With r2SCAN, we obtain for Nb$_4$Sn$_2$C (Pbam) a nearest neighbours (Nb–C) of 2.17 Å and a nearest neighbours (Nb–Sn) of 2.83 Å. With r2SCAN, we obtain for V$_3$Ir$_7$ (C2/m) an electrons per atom (filled shells, V 3d) of 3.8, a band centre from the Fermi level (filled shells, V 3d) of -2.63 eV, an electrons per atom (filled shells, Ir 5d) of 7.9 and a band centre from the Fermi level (filled shells, Ir 5d) of -3.84 eV.